First-principles data

| crystal | symmetry | system | method | remark | result |
|---|---|---|---|---|---|
| CuMoFe2Pt4 | P4/mmm | +1.5% biaxial strain in the (001) plane, other dimensions held | CHGNet 0.3.0 (machine-learned potential) | - | E_strained − E_unstrained 5.327 meV/atom; average of the two in-plane principal stresses (tension taken as positive) 4.095 GPa |
| PbHgS2 | P21/m | - | DFT-LDA | - | computed Eg 0.4 eV |
| In5Ti3 | Cmmm, #65 | - | MACE-MPA-0 (machine-learned potential) | without LO-TO splitting | highest-frequency Γ mode without LO–TO splitting 186 cm^-1 |
| NiPdCo2Fe4 | Amm2, #38 | - | GGA-PBEsol | - | net magnetization 1.9 μB/atom |
| MgCd7S5Se3 | P3m1 | - | r²SCAN | - | hole eff. mass (directional harmonic avg.) 0.423 mₑ |
| coesite (SiO2) | C2/c | +1.6% biaxial strain in the (010) plane | non-SCC DFTB (tight binding) | - | E_strained − E_unstrained 4.292 meV/atom; average of the two in-plane principal stresses (tension taken as positive) 3.879 GPa |
| Ca3PClBr2 | P4/mmm, #123 | - | SevenNet-0+D3(BJ) (machine-learned potential) | - | volume 28 Å3/atom |
| FrCu3S2 | P-3m1 | - | r²SCAN | - | elastic stiffness c13 19.41 GPa; elastic stiffness c33 22.55 GPa; elastic stiffness c44 15.01 GPa; Poisson's ratio (Voigt–Reuss–Hill average) 0.339; longitudinal sound velocity vl (polycrystalline) 2.694 km s⁻¹; shear sound speed (polycrystalline) 1.329 km s⁻¹ |